First-principles data

## cubic Mg$_{2}$PtGa (space group F$\bar{4}$3m)
r2SCAN meta-GGA results
magnetic moment: 0.00 μB/atom

## hexagonal InRe$_{3}$N$_{6}$ (space group P6$_{3}$22)
r2SCAN meta-GGA results
magnetic moment: 0.00 μB/atom

## triclinic Bi$_{12}$PdTa$_{3}$O$_{27}$F (space group P1)
HSE06 hybrid DFT results
magnetic moment: 0.00 μB/atom

## Sc4Hf3WN8 (space group R-3m)
DFT (PBEsol) results
magnetic moment: 0.00 μB/atom

## monoclinic NaAgGeS$_{3}$ (space group Cc)
r2SCAN+rVV10 results
magnetic moment: 0.00 μB/atom

## monoclinic AgAl$_{2}$O$_{4}$ (space group P2/m)
r2SCAN meta-GGA results
magnetic moment: 0.00 μB/atom

## monoclinic KBa$_{2}$CoN$_{3}$ (space group P2$_{1}$/m)
r2SCAN meta-GGA results
magnetic moment: 0.00 μB/atom

## CsPd3GeSi (space group P-6m2)
r2SCAN meta-GGA results
magnetic moment: 0.00 μB/atom